the product-side complex in the gas-phase protolytic ligand exchange Pt(OH)F5 + H2O → Pt(OH)2F4 + HF (spin multiplicity 3) was studied in ωB97X-D3(BJ), where its hydrogen–fluorine distance for the bond that the reaction forms equals 0.97 angstrom and its bond order (Mayer) of the H–F bond formed on going from reactants to products equals 0.83.
Within harmonic transition-state theory on optB88-vdW//rev-vdW-DF2, the reaction Ti(CH3)Cl3* → Ti(CH2)Cl3* + H* on Al-terminated Al3Ti(110) precovered with 5.7 C2H5 per nm² (1.4 nm² cell) (remark: the same calculation in rev-vdW-DF2 missed its lab check on clean surfaces' barriers; the layer rearranges into a higher form than its reference, and a lower one may exist; a lower path may have been missed; may be too fast, as any rise to the separated fragments isn't counted) is found to have a log10 of the reactive sticking probability at 300 °C, assuming no blocking by the layer of -17.7.
Sn migration by the vacancy mechanism in Nb2N in P-31m (on Nb's site, paired with a vacancy of Nb) was studied in RPBE on r²SCAN geometries (remark: not checked against measurements; the host rearranges differently round the pair and the lone vacancy), where its vacancy–solute binding energy, positive for attraction equals 0.64 eV.
An O atom (bonded to 3 In at 2.06 to 2.13 Å) in amorphous indium zinc oxide with an atomic In:Zn ratio of 2:1 (quenched, defect-free, sample ID 3) was studied in LAK on r²SCAN geometries (remark: such values missed their lab check; a learned potential made the glass), where its ¹⁷O QCC (C_Q) equals 5.04 MHz.
Ge-site Fe in argutite (germanium dioxide) (charge 0, spin 1, about D2h symmetry, nucleus: O with 3 Ge at 1.88 to 1.91 Å, 3.93 Å from the atom with the most spin, mean of 8 alike) was studied in r²SCAN on HSE06 geometries, where its ¹⁷O CQ equals 7.84 MHz and its atomic spin population (Voronoi partitioning) equals 0.003 electrons.
Within rev-vdW-DF2//r²SCAN+rVV10, the reaction Al* + 3 F* + 3 HI(g) → Al vacancy + AlI3(g) + 3 HF(g) at a top Al atom (originally bonded to 5 F) on α-AlF3(11-20) (A = 1.39 nm² per surface cell) (remark: r2SCAN+rVV10 missed its lab check on which materials etch) is found to have an overall energy of reaction per atom etched of 4.53 eV.
A C atom (in C2H6Al; bonded to 3 H and Al; one of 2 alike) of the adsorbed product of the step N-H* + AlMe3 → N-AlMe2* + CH4 on NH-terminated TiN(111) (1 ML of NH on the sites of the next N layer) (surface coverage 1.08 nm⁻²) was studied in PBEsol ΔSCF on r²SCAN+rVV10 geometries (remark: its lab check passed, but had no case like this; an idealized termination; the product may have lower forms; the hole is probably overscreened in this small cell), where its BE(C 1s) relative to the Fermi edge with single-line experimental calibration equals 283.97 eV.
Within r²SCAN ΔSCF, the metal atom (of those within 4 Å) whose 1s level changes most at interstitial H (charge +1) in amorphous 1:2:1 indium-gallium-zinc oxide (remark: not checked against measurements; a learned potential made the glass; some sites include a lasting rearrangement of the glass) is found to have a site-to-site variation (1σ) in the Ga 2p core-level shift across the 9 sites where the atom in question is Ga of 0.33 eV, a site-to-site variation (1σ) in the In 3d core-level shift across the 10 sites where the atom in question is In of 0.34 eV and a site-to-site variation (1σ) in the Zn 2p core-level shift across the 13 sites where the atom in question is Zn of 0.32 eV.